Calculated properties

At the r2SCAN+U level, FeRb3O3 (C2/m) (T/K = 300) shows a lattice thermal conductivity of 0.94 W/(m K), an isotopically pure lattice thermal conductivity of 0.94 W/(m K), a lattice thermal conductivity in 100 nm grains of 0.84 W/(m K), a lattice thermal diffusivity of 0.52 mm²/s, an isochoric heat capacity of 1.81 MJ/(m³ K) and a heat capacity weighted anharmonic linewidth percent of frequency of 6.6.
At the r2SCAN+U level, Mn3NiMgO8 (R-3m) (T/K = 600) shows a lattice thermal conductivity of 8.3 W/(m K), an isotopically pure lattice thermal conductivity of 8.4 W/(m K), a lattice thermal conductivity in 100 nm grains of 6.1 W/(m K), a lattice thermal diffusivity of 2.4 mm²/s, an isochoric heat capacity of 3.51 MJ/(m³ K) and a heat capacity weighted anharmonic linewidth percent of frequency of 2.1.
According to r²SCAN, Pt3CaO6 (Cmmm) (T/K = 300) has a lattice thermal conductivity (a) of 43 W/(m K), a lattice thermal conductivity (b) of 36 W/(m K) and a lattice thermal conductivity (c) of 52 W/(m K).
According to r²SCAN, ZrPt2Ba3O9 (P63/mmc) (T/K = 600) has a lattice thermal conductivity (a) of 1.8 W/(m K), a lattice thermal conductivity (b) of 1.8 W/(m K) and a lattice thermal conductivity (c) of 2.0 W/(m K).